Simulation summary

m-Hf0.5Zr0.5O2 (-111) slab in vacuum (P21/c, 6 cation layers), Hf and Zr in alternate planes, bare, doped with 1 Be for Hf and 1 O vacancy per 44 Å² cell, dopants in the second cation layer
functional: r2SCAN+rVV10
remark: not checked against measurements; includes a move of the O vacancy to the surface
mean effective coordination number of Be: 3.0
mean bond length of Be: 1.580 Å
mean Bader charge of Be: 1.74 e
shortest distance from Be to O vacancy: 4.79 Å
mean change in the bond vectors far from the dopants: 0.04 Å

a free-standing (100) film of 6 cation layers cut from polar orthorhombic (Pca21) HfO2, polar axis c, 1×2 cell, bare, doped with 1 Be for Hf and 1 O vacancy per 51 Å² cell, dopants in the middle layers
functional: r2SCAN+rVV10
remark: not checked against measurements; the doped film is only metastable
mean effective coordination number of Be: 3.9
mean bond length of Be: 1.672 Å
mean Bader charge of Be: 1.74 e
shortest distance from Be to O vacancy: 2.79 Å
mean change in the bond vectors far from the dopants: 0.15 Å